With SevenNet-0 (machine-learned potential), we obtain for Ni3Au8 (space group No. 12) (remark: without LO-TO splitting) a highest-frequency Γ mode without LO–TO splitting of 143 cm^-1.